DFT results

Calculations on C₁₈H₈Se₄ (space group P2₁/c) with rVV10 yield a formation energy per atom of 0.08 eV/atom.
With PET-OMat-S (machine-learned potential), we obtain for BaPtS₆Te (space group P3̄1c) a formation energy per atom of -0.42 eV/atom.
Calculations on InLi₂NaRb₄Te₄ (space group I4̄2m) with HSE yield a formation energy per atom of -0.97 eV/atom.
With r²SCAN, we obtain for Al₇CoTa₂Ti₂ (space group Imm2) a formation energy per atom of -0.36 eV/atom.
With vdW-DF-cx, we obtain for Ba₂IrSe₆Sr (space group Fm3̄m) (remark: doubtful: it includes the strain energy of another functional's geometry) a formation energy per atom of -1.12 eV/atom.
Calculations on GeMoW₂ (space group Ama2) with LAK (remark: doubtful: it includes the strain energy of another functional's geometry) yield a formation energy per atom of 0.09 eV/atom.
Calculations on CoMoPt (space group P2₁/m) with AM05 (remark: doubtful: it includes the strain energy of another functional's geometry) yield a formation energy per atom of -0.20 eV/atom.
Calculations on ordered Hf₀.₁₂₅Zr₀.₈₇₅Si (space group Cm) with TM (remark: doubtful: it includes the strain energy of another functional's geometry) yield a formation energy per atom of -1.08 eV/atom.
Calculations on TiW4 (space group I4/m) with HSE (remark: doubtful: it includes the strain energy of another functional's geometry) yield a formation energy per atom of -0.05 eV/atom.
With PET-MAD-S 1.6 (machine-learned potential), we obtain for ordered Hg₀.₆Zn₀.₄Se (space group Cm) a formation energy per atom of -0.49 eV/atom.
With GGA-PBEsol, we obtain for ordered AlAs₀.₈₇₅Sb₀.₁₂₅ (space group I4̄2m) a formation energy per atom of -0.38 eV/atom.
With r²SCAN, we obtain for PtSi2 (space group C2/m) a formation energy per atom of -0.33 eV/atom.
With HSE, we obtain for AlRu₂Y₃ (space group P4/mmm) a formation energy per atom of -0.50 eV/atom.
Calculations on BiCoInNi₃ (space group P6̄m2) with LDA yield a formation energy per atom of 0.11 eV/atom.
With SevenNet-0 (machine-learned potential), we obtain for Co₂Ga₃Mn (space group P4/mmm) (remark: doubtful: it relaxed to a cell whose proportions differ from the given one's by over 8%) a formation energy per atom of -0.23 eV/atom.
With MACE-MPA-0 (machine-learned potential), we obtain for Ca₄CuO₅ (space group I4/m) a formation energy per atom of -2.53 eV/atom.